Simulation summary

Q: What does SCAN give for Li₂BaCaSbAs (C2/m) (remark: doubtful: it includes the strain energy of another functional's geometry)?
A: The energy of mixing ΔE_mix (reference states: Li₂BaCaAs₂ and Li₂BaCaSb₂, both in space group P3̄m1) is 15.56 meV atom⁻¹.